DFT results

When cubic Eu1 Mg1 Pt1 Sn1 [F4̄3m] is calculated with GGA-PBE, the net magnetic moment is 0.00 μB/atom. We ran spin-polarised G0W0@HSE06 on ZnCrF6 [R-3] (start: HSE06) and found that its margin from the conduction edge up to the lowest empty d level by G0W0 from HSE06 is 0.00 eV. When tetragonal Ni2 Os1 Ta2 [I4/mmm] is calculated with GGA-PBE, the density is 15.45 g/cm³, the cohesive energy is 7.17 eV/atom and the states at Fermi level is 0.60 per eV per atom. When orthorhombic Mg1 Mn3 Te4 [Pmma] is calculated with r2SCAN+rVV10, the volume is 24.6 Å³/atom.